Simulation summary

[LAK on r²SCAN geometries] amorphous phase of InGaZnO4 (3 K/ps quench), O atom (bonded to 1 In, 1 Ga and 1 Zn; 3.52 Å from the defect) at interstitial H (charge -1; as a hydroxyl; nearest metals In at 2.5 Å, Zn at 2.6 Å, In at 2.6 Å, Ga at 2.8 Å and Zn at 2.8 Å) (remark: such values missed their lab check; a learned potential made the glass; it may ionize in a larger cell; metals trap two of the electrons, and in HSE06 such forms are almost never as stable as charge +1): ¹⁷O quadrupolar coupling constant C_Q = -2.20 MHz